Simulation summary

DFT-r2SCAN predicts that the tetragonal Ni3Pr2P4(104) surface (space group P-4m2, tetragonal) (no spin) has a surface energy per unit area of 1.14 J/m^2.